Calculated properties

| formula | case | functional | remark | σ over samples of min E_f + E_m (long-range), charge +1 [eV] |
|---|---|---|---|---|
| H_i in a-In-Si-O (In:Si = 5:1) | Fermi level at the conduction band edge, relative to ½H2 | HSE06 | a learned potential made the glass; the activation energy is too high, to judge by measurements on In-Ga-Zn oxides | 0.13 |